At the r2SCAN level, Hf6C5O (space group C2/m, #12) shows an ε2^inter(3 eV) of 8.2 and an ε2^inter(5 eV) of 8.1. According to r²SCAN+rVV10, wurtzite mercury sulfide has an ε2^inter(0.5 eV) of 3.4, an ε2^inter(0.75 eV) of 3.1, an ε2^inter(1 eV) of 2.9, an ε2^inter(1.25 eV) of 2.8, an ε2^inter(1.5 eV) of 2.8 and an ε2^inter(2 eV) of 2.9.